## MoCoB (Pnma)
a learned potential, on slabs that it relaxed and DFT didn't results
mean surface energy of the equilibrium shape, from slabs that a learned potential relaxed and DFT didn't: 3.69 J/m²
share of the equilibrium shape on its main form of face, from slabs that a learned potential relaxed and DFT didn't: 28 %
flatness of the equilibrium shape, from slabs that a learned potential relaxed and DFT didn't: 1.02
elongation of the equilibrium shape, from slabs that a learned potential relaxed and DFT didn't: 1.01
sphericity of the equilibrium shape, from slabs that a learned potential relaxed and DFT didn't: 0.97

## RbInBr<sub>2</sub>F<sub>2</sub> (P4/mmm, tetragonal)
a learned potential, on slabs that it relaxed and DFT didn't results
mean surface energy of the equilibrium shape, from slabs that a learned potential relaxed and DFT didn't: 0.26 J/m²
share of the equilibrium shape on its main form of face, from slabs that a learned potential relaxed and DFT didn't: 35 %
flatness of the equilibrium shape, from slabs that a learned potential relaxed and DFT didn't: 1.17
elongation of the equilibrium shape, from slabs that a learned potential relaxed and DFT didn't: 1
sphericity of the equilibrium shape, from slabs that a learned potential relaxed and DFT didn't: 0.89